Simulation summary

We ran ωB97X-D3(BJ) on gaseous GaHI2⁻ (doublet, anion of: hydridodiiodogallium) and found that its zero-point energy is 0.201 eV.
When gaseous ZrCl2(OtBu) (name: (tert-butoxo)dichlorozirconium) is calculated with ωB97X-D3(BJ), the zero-point energy is 3.494 eV.
We ran ωB97X-D3(BJ) on gaseous MoFCl5⁺ (doublet, cation of: pentachlorofluoromolybdenum) and found that its zero-point energy is 0.263 eV, its lowest harmonic wavenumber is 49 cm-1 and its highest harmonic wavenumber is 713 cm-1.
When gaseous TeH(NHMe) (name: hydrido(methylamido)tellurium) is calculated with ωB97X-D3(BJ), the zero-point energy is 1.671 eV, the lowest harmonic wavenumber is 207 cm-1 and the highest harmonic wavenumber is 3599 cm-1.
When gaseous Ru(OAc)2⁺ (quartet, cation of: bis(acetato)ruthenium) is calculated with ωB97X-D3(BJ), the zero-point energy is 2.807 eV.
When gaseous BCl2(dmp) (name: dichloro(3-dimethylaminopropyl)borane) is calculated with ωB97X-D3(BJ), the zero-point energy is 4.886 eV.
When gaseous SiCpF (name: (cyclopentadienyl)fluorosilicon) is calculated with ωB97X-D3(BJ), the zero-point energy is 2.370 eV.
When gaseous NHCl (name: chlorohydridonitrogen) is calculated with ωB97X-D3(BJ), the zero-point energy is 0.342 eV.
When gaseous BHI2⁺ (doublet, rearranged, cation of: diiodoborane) is calculated with ωB97X-D3(BJ), the zero-point energy is 0.352 eV.
When gaseous HfEtCl2⁺ (singlet, rearranged, cation of: dichloro(ethyl)hafnium) is calculated with ωB97X-D3(BJ), the zero-point energy is 1.794 eV.
We ran ωB97X-D3(BJ) on gaseous CrS (name: chromium monosulfide) and found that its zero-point energy is 0.024 eV and its harmonic wavenumber is 384 cm-1.
When gaseous GeHFCl⁺ (singlet, cation of: chlorofluorogermyl radical) is calculated with ωB97X-D3(BJ), the zero-point energy is 0.312 eV.
When gaseous Ru(CO)4(OH2)⁺ (doublet, cation of: aquatetracarbonylruthenium) is calculated with ωB97X-D3(BJ), the zero-point energy is 1.585 eV.
We ran ωB97X-D3(BJ) on gaseous ZrBr4⁺ (doublet, cation of: zirconium tetrabromide) and found that its zero-point energy is 0.095 eV, its lowest harmonic wavenumber is 43 cm-1 and its highest harmonic wavenumber is 376 cm-1.
We ran ωB97X-D3(BJ) on gaseous InCl2(NSi2H6)⁻ (doublet, anion of: dichloro(disilylamido)indium) and found that its zero-point energy is 1.594 eV.
We ran ωB97X-D3(BJ) on gaseous PtMe3(OH) (name: hydroxotrimethylplatinum) and found that its zero-point energy is 3.392 eV.
We ran ωB97X-D3(BJ) on gaseous VOCl2 (name: dichlorooxovanadium) and found that its zero-point energy is 0.156 eV.
When gaseous AsI (name: arsenic monoiodide) is calculated with ωB97X-D3(BJ), the zero-point energy is 0.017 eV and the harmonic wavenumber is 280 cm-1.
When gaseous WS2⁻ (quartet, anion of: tungsten disulfide) is calculated with ωB97X-D3(BJ), the zero-point energy is 0.068 eV.
When gaseous HfCl3(NH2)⁺ (doublet, cation of: amidotrichlorohafnium) is calculated with ωB97X-D3(BJ), the zero-point energy is 0.744 eV, the lowest harmonic wavenumber is 61 cm-1 and the highest harmonic wavenumber is 3520 cm-1.
When gaseous TiHF2 (name: difluorohydridotitanium) is calculated with ωB97X-D3(BJ), the zero-point energy is 0.253 eV.
We ran ωB97X-D3(BJ) on gaseous CHClI (name: chloroiodomethyl radical) and found that its zero-point energy is 0.401 eV.
We ran ωB97X-D3(BJ) on gaseous SOF4⁺ (doublet, cation of: thionyl tetrafluoride) and found that its zero-point energy is 0.484 eV, its lowest harmonic wavenumber is 194 cm-1 and its highest harmonic wavenumber is 1120 cm-1.
We ran ωB97X-D3(BJ) on gaseous Sn(dmamp)2 (name: bis(1-dimethylamino-2-methyl-2-propoxo)tin) and found that its zero-point energy is 10.977 eV.